DFT results

ωB97M-V/SMD//B3LYP-D4 gives the aqueous cleavage of the Si-O bond of Si(OSiH3)(OH)2-OSiH3 (a cluster model of SiO2) by F⁻ (1 further explicit water, etchant at 1 mol/L, associative path) (remark: this method missed its lab check; the change with temperature is unreliable; with so few waters the barrier may be far off) a free energy of activation ΔG<sub>act</sub> (80 °C, max. rise from reactants or any prior minimum) of 47.2 kJ/mol and a lg(k/s⁻¹) per bond from Eyring theory at 80 °C and c(etchant) = 1 mol/L of 5.9. r²SCAN gives an added In atom in a-TiO<sub>2</sub> (Fermi level at mid-gap) (remark: not checked against measurements; a learned potential made the glass) a charge state with the lowest formation energy of 3 e. HSE06-D3(BJ)//r2SCAN+rVV10 predicts that the reaction B(C2H5)3(g) + NH2* → NH(B(C2H5)2)* + C2H6(g) (exchange with a surface group; the two bonds swap partners) at a surface Al atom on otherwise clean AlN(10-10) (a neighbouring N bears H, 1.23 nm² cell) (remark: its k-points omit Γ, so the gap may be too wide) has a slab LUMO energy relative to vacuum after the reaction step (any gaseous product removed) of -2.02 eV. LC-ωPBE-D3(BJ)/SMD//B3LYP-D4 predicts that aqueous-phase scission by H<sub>3</sub>PO<sub>4</sub> of the silicon–oxygen bond in SiF<sub>3</sub>-OPO(OH)<sub>2</sub> (a cluster representing phosphorus-doped silica glass) (3 further explicit waters, etchant at 1 mol/L, associative path) (remark: this method missed its lab check) has a Gibbs energy of activation at 25 °C taken as the largest increase from the reactants or any preceding minimum on or off the reaction path of 49.2 kJ/mol and a lg(k/s⁻¹) per bond from Eyring theory at 25 °C and c(etchant) = 1 mol/L of 4.2. r²SCAN gives ZrN (Fm-3m, no. 225) (in compression along [100], other stresses relaxed) (remark: past the first instability in r2SCAN) a true compressive stress at 14% compression of 161.3 GPa, a true compressive stress at 16% compression of 204.9 GPa, a true compressive stress at 18% compression of 254.3 GPa, a true compressive stress at 20% compression of 307.4 GPa, a true compressive stress at 22% compression of 353.9 GPa and a true compressive stress at 23% compression of 358.5 GPa. r2SCAN+rVV10 gives the reaction OH* + NH3 → NH2* + H2O (surface group's replacement) on hydroxylated rutile SnO<sub>2</sub>(110) with 4.7 on-top OH and 4.7 bridging OH per square nanometre (1.29 nm² cell) (remark: sensitive to the slab's thickness) a d(H–O) at the TS (bond formed) of 1.04 Å, a d(Sn–N) at the TS (bond formed) of 2.63 Å, a TS bond length of the N–H bond that is cleaved of 1.51 Å, a TS bond length of the Sn–O bond that is cleaved of 2.48 Å and a lower bound on the imaginary vibrational wavenumber of the transition state of 323 cm-1. B3LYP-D4/C-PCM gives the aqueous species SiF<sub>3</sub>–Si(OH)<sub>3</sub> (before any attack on the bond shown by the dash) a Si-Si bond distance (bond to the leaving group) of 2.335 Å. r2SCAN ΔSCF on HSE06 geometries predicts that an N atom (bonded to 1 N at 1.61 Å and 2 Si at 1.69 to 1.78 Å; 0.0 Å from the defect's centre; 3.6 Å into the amorphous Si3N4 from the interface at the Ga face (0001) of GaN) at an N dangling bond (backed by two Si) (charge +1; 3.6 Å into the amorphous Si3N4 from the interface at the Ga face (0001) of GaN) in a stack of Si3N4 on the polar faces of GaN (remark: atoms' shifts narrowly missed their lab check; one small model of the interface) has an E<sub>B</sub>(N 1s, with defect) − E<sub>B</sub>(N 1s, same atom without defect) of 1.12 eV. PBEsol ΔSCF on r2SCAN+rVV10 geometries gives a C atom (bonded to 3 H and C; one of 4 alike) of intact adsorbed Si(OEt)4 on clean (001) face of HfO<sub>2</sub> in the monoclinic phase (coverage 0.95 per nm²) (remark: not checked against measurements; the surface is metastable, as it has a lower form; partly dissociated, with a bond stretched by over 18%; at best metastable, as a reacted form is lower) a carbon 1s binding-energy shift relative to gas-phase Si(OC2H5)4 C bonded to 3 H and C of -0.04 eV. r2SCAN+rVV10 predicts that a Nb atom (bonded to 5 Cl, and to O of the surface) of intact adsorbed NbCl5 on hydroxylated α-Al2O3(0001), with 15.3 bridging OH per nm² (coverage 0.73 per nm²) (remark: a bond of the surface opens) has a length of the shortest niobium–chlorine bond of 2.32 Å, a longest Nb–Cl bond of 2.40 Å, a r(Nb_ads–O_surf) of 2.05 Å and a z coordinate relative to the highest non-hydrogen atom of the slab without adsorbate of 2.8 Å. r2SCAN+rVV10 gives Al(111) with Ru in a quarter of its top layer (remark: the added element's arrangement is assumed) an electron work function of 4.3 eV. r2SCAN with HSE06 band edges gives substitutional palladium on the lanthanum site in cubic La<sub>2</sub>O<sub>3</sub> (Ia-3, no. 206) (on the 8a site with 6 O neighbours at a mean 2.45 Å) (remark: less sure for a partly filled d or f shell; r2SCAN misplaces the host's 4f levels; a charge may not be stable; the host's gap may be too narrow) a transition level ε(2-/3-) measured from the VBM of 2.98 eV and a transition level ε(2-/3-) measured down from the CBM of 1.94 eV. r2SCAN molecular dynamics gives one impact of a neutral 50 eV Ar atom on restructured variant of non-crystalline Si<sub>3</sub>N<sub>4</sub> carrying both NH and F (incident at 30° from the normal, on a line that passes 1.59 Å from H 1.0 Å below the top and 1.66 Å from N 1.8 Å below the top, slab at 0 K, depths below the host's highest atom, negative above it) (remark: one trajectory, not a mean; a learned potential made the glass) an E<sub>kin</sub> of the projectile at 27.5 fs of 23.56 eV, an E<sub>kin</sub> of the projectile at 28.8 fs of 19.55 eV, an E<sub>kin</sub> of the projectile at 101.9 fs of 1.07 eV, an E<sub>kin</sub> of the projectile at 247.8 fs of 0.08 eV, an E<sub>kin</sub> of the projectile at 369.3 fs of 0.07 eV and an E<sub>kin</sub> of the projectile at 531.3 fs of 0.13 eV. r2SCAN+rVV10//rev-vdW-DF2 predicts that the reaction SiCl4* → SiCl3* + Cl* on Si-terminated NiSi2(111) precovered with 1.7 PF3 per nm² (1.15 nm² cell) (remark: the same calculation in rev-vdW-DF2 missed its lab check on clean surfaces' barriers; only an estimate, as no saddle converged) has a forward activation barrier from the adsorbed reactant of 0.63 eV and a change in apparent activation energy relative to the clean surface, both measured from the gas phase of -0.20 eV. optB88-vdW//rev-vdW-DF2 predicts that SiH<sub>2</sub>I<sub>2</sub> on TaSi<sub>2</sub>(10-12) with Si termination and an F precoverage of 15.7 per nm² (1.53 nm² cell) (remark: the same calculation in rev-vdW-DF2 missed its lab check on clean surfaces; the surface itself rearranges; it may split as it lands; the layer has a lower arrangement that the search missed; the search may have missed a lower arrangement of the layer; may include a further rebuilding of the surface) has an adsorption energy, with more negative values meaning stronger binding of -0.71 eV. r2SCAN+rVV10 gives the etch step (*Ge)(*GeH)2GeF + HF(g) + HF(g) → (*GeH)2GeF2 + *GeH + HF(g) (HF breaking the Ge-Ge back bond, with a second HF as the proton's relay) on (110) surface of germanium with every outermost atom terminated by a single hydrogen atom (1.36 nm² cell) (remark: this method missed its lab check on barriers; the relay never takes the proton) a barrier height ΔE‡ above the adsorbed pre-reaction complex of 1.83 eV, a relative TS energy (separated reactants = 0) of 0.90 eV and a reverse barrier height measured from the adsorbed product state of 1.34 eV. ωB97M-V//ωB97X-D3(BJ) gives the reactant complex of the gas-phase oxidative addition IrCl3 + Si2H6 → Ir(SiH3)2Cl3 (triplet) (remark: not checked against measurements; strong spin-orbit coupling is left out) an enthalpy relative to the separated reactants at 298 K of -124.6 kJ/mol. HISS predicts that an O vacancy with added N near the interface of amorphous SiO2 on amorphous InGaZnO4 (3.3 Å into the amorphous InGaZnO4 from interface 1) (remark: one site in one model; includes a wider rearrangement of the stack; a lower structure may be missing; the passivant doesn't stay bonded at the defect; an unsure charge correction; not checked against measurements) has a N binding energy with E<sub>F</sub> at the valence band edge of a-InGaZnO<sub>4</sub> (free-atom reference, positive = bound) of 11.27 eV and an E<sub>bind</sub> of N (isolated-atom reference, positive = stable against loss of the atom), E<sub>F</sub> at mid-gap of amorphous InGaZnO<sub>4</sub> of 5.94 eV. rev-vdW-DF2 predicts that the reaction Ru(C2H5)Cp(CO)2* → Ru(C2H5)Cp(CO)* + CO* on Ru(10-15) precovered with 8.9 NH per nm² (1.69 nm² cell) has a Ru-C bond length in the transition state (breaking bond) of 2.78 Å, a magnitude of the imaginary vibrational wavenumber at the saddle point, slab kept rigid of 118 cm-1, a net Bader charge on the adsorbate in the activated complex of -0.99 e and a ZPE correction to E<sub>a</sub>,fwd of -0.05 eV. transition-state theory on RPBE with r2SCAN+rVV10's prefactor gives a single Ni adatom on bare TiC(100) (remark: the same calculation in r2SCAN+rVV10 missed its lab check on barriers) a hopping rate per path in the easiest direction at 25 °C of 6.8e+10 s⁻¹ and a hopping rate per path in the easiest direction at 100 °C of 1.6e+11 s⁻¹. r2SCAN on HSE06 geometries gives a germanium–zinc defect pair (Ge<sub>In</sub>–Zn<sub>In</sub>) in c-In<sub>2</sub>O<sub>3</sub> (charge +1, spin 1/2, on the In site with 6 O at a mean 2.18 Å and the In site with 6 O at a mean 2.19 Å, about C1 symmetry, nucleus: In with 6 O at 2.14 to 2.26 Å, 4.71 Å from the atom with the most spin) (remark: a lower, rearranged state exists) a NQCC of ¹¹⁵In of 91.9 MHz and a spin density integrated over the atom's Voronoi cell of -0.001 electrons. harmonic transition-state theory on r2SCAN+rVV10//rev-vdW-DF2 predicts that the reaction MoO2I2* → MoOI2* + O* on Mo(110) precovered with 3.6 C2H5 per nm² (1.12 nm² cell) (remark: the same calculation in rev-vdW-DF2 missed its lab check on clean surfaces' barriers; the layer rearranges into a higher form than its reference, and a lower one may exist; may be too fast, as any rise to the separated fragments isn't counted) has a 200 °C forward rate constant, log10(k/s⁻¹) of 6.7, a 300 °C forward rate constant, log10(k/s⁻¹) of 7.7, a 400 °C forward rate constant, log10(k/s⁻¹) of 8.5 and a log10 of the reactive sticking coefficient at 300 °C, neglecting site blocking by the layer of 0.0. rev-vdW-DF2 gives the band of the rock of CH3 bonded to Si (mixed with the motion of the slab's own bonds; the 2nd highest in wavenumber of 3 such; 3 modes per cell) at the reacting site after the step O-H* + SiMe3(NC4H8) → O-SiMe2(NC4H8)* + CH4 on amorphous SiO2 with 4.1 OH per nm² (1.5 nm² cell) (remark: not checked against measurements; one small patch, and a learned potential made the glass; the product may have lower forms) an IR intensity per cell with the field normal to the surface of 7.8 km/mol. r2SCAN+rVV10 predicts that the band of the Mg-N stretch of N bonded to two C and Mg (mixed with the skeletal bend at N bonded to two C and Mg; motion of the slab's own bonds; one mode per cell) at the reacting site after the step SiMe3(NMe2) → SiMe3* + NMe2* on bare MgO(100) (1.4 nm² cell) (remark: such values missed their lab check in r2SCAN+rVV10; the product may have lower forms; less sure, as it couples to atoms that were held) has a harmonic vibrational wavenumber ν̃ of 435 cm-1. DD-r2SCAN predicts that a niobium–yttrium defect pair (Nb<sub>Zr</sub>–Y<sub>Zr</sub>) in monoclinic ZrO<sub>2</sub> (P2<sub>1</sub>/c, no. 14) (in its lowest form at each charge) (remark: the supercell may bias an open shell's anisotropy; not checked against measurements) has a lowest diagonal component of the elastic dipole tensor in its principal axes, for charge state -1 and a Fermi level at the valence band edge (positive if it swells the crystal) of 3.1 eV, a P<sub>2</sub> (principal elastic dipole components ordered P<sub>1</sub> ≤ P<sub>2</sub> ≤ P<sub>3</sub>, positive = expansive), q = -1, E<sub>F</sub> = E<sub>VBM</sub> of 5.1 eV and a maximum eigenvalue of the elastic dipole tensor P<sub>ij</sub> for q = -1 and E<sub>F</sub> = E<sub>VBM</sub> (positive = expansive) of 9.0 eV. GGA-PBEsol gives the band of the bend of IrH bonded to 9 Ir and Si (mixed with the Si-Cl stretch of Cl bonded to Ir and Si; the lower in wavenumber of 2 such; one mode per cell) at the reacting site before the step SiH2Cl* → SiH2* + Cl* (earlier: SiH2Cl2 dissociates at its bond to Cl) on bare Ir(111) (1.0 nm² cell) (remark: not checked against measurements; one H had left the Si atom beforehand, which the equation doesn't show) an IR intensity per cell with the field normal to the surface of 0.2 km/mol. r2SCAN on HSE06 geometries gives Ga on As's site next to Si on As's site in zinc-blende GaAs (F-43m) (charge +1, spin 1, about Cs symmetry, nucleus: As with 4 Ga at 2.42 to 2.47 Å, 4.03 Å from the atom with the most spin, mean of 2 alike) (remark: the ground state is unsure; the sign means little, as η is near 1) an eQV_zz/h at the ⁷⁵As nucleus of -26.1 MHz. LC-ωPBE-D3(BJ)/SMD//B3LYP-D4 gives aqueous Si-O scission with H<sub>3</sub>PO<sub>4</sub> as the etching species (Si(OH)<sub>2</sub>F-OSiH<sub>3</sub> cluster for SiO<sub>2</sub>) (1 further explicit water, etchant at 1 mol/L, associative path) (remark: this method missed its lab check; in ωB97M-V/SMD it lies below a neighboring minimum, so is no barrier from that side) a Gibbs free energy change from the isolated reactants to transition state 3 (silicon–oxygen bond scission) at 25 °C of 53.6 kJ/mol. ωB97M-V/C-PCM//B3LYP-D4 predicts that the Si–N bond-breaking reaction between HF<sub>2</sub>⁻ and a cluster mimicking silicon nitride (SiF<sub>3</sub>-NHSiF<sub>3</sub>) under aqueous conditions (3 further explicit waters, etchant at 1 mol/L, an alternative to the lowest path found, associative path) (remark: this method missed its lab check; ωB97M-V's Si-N barriers are far below those from measured etch rates) has a free energy of activation ΔG<sub>act</sub> (25 °C, max. rise from reactants or any prior minimum) of 38.2 kJ/mol. rev-vdW-DF2 gives the reaction SiH<sub>2</sub>Cl<sub>2</sub>* → SiH<sub>2</sub>Cl* + Cl* on Ni-terminated δ-Ni<sub>2</sub>Si(100) (axes b < a < c) precovered with 2.9 PF<sub>3</sub> per nm² (1.05 nm² cell) (remark: this method missed its lab check on clean surfaces' barriers; the layer rearranges into a higher form than its reference, and a lower one may exist; it may split as it lands; the barrier may be too low, as DFT didn't follow the whole path) a forward activation barrier from the adsorbed reactant of 0.57 eV. HSE06 ΔSCF on r2SCAN geometries predicts that a hydroxyl's O at an O vacancy holding two H (charge +2) in amorphous indium gallium zinc oxide with an atomic ratio of In:Ga:Zn = 3:1:2 (remark: a learned potential made the glass; some sites include a lasting rearrangement of the glass) has an intersite spread in the chemical shift of the O 1s photoelectron binding energy (1σ, 7 sites) of 0.39 eV. r2SCAN+rVV10 predicts that a rearranged form of bare C54-TiSi2(001), after adsorbing 15.3 Br per nm² (1.57 nm² cell) (remark: a lower structure may exist; a rebuilt layer, which a real surface needn't reach; r2SCAN+rVV10's magnetism here may be an artefact) has a mean net atomic charge (Bader) before modification, surface Si that gains 1 added Br neighbours of -0.47 e, a q_Si from Bader analysis, averaged over surface Si with 1 bonded added Br, after modification of -0.16 e, a pre-modification average Si–Ti back-bond distance (bonds that remain unbroken) at surface Si sites that bind 1 added Br of 2.558 Å and a mean interatomic distance along intact Si–Ti back bonds in the modified surface, for surface Si binding 1 added Br of 2.570 Å.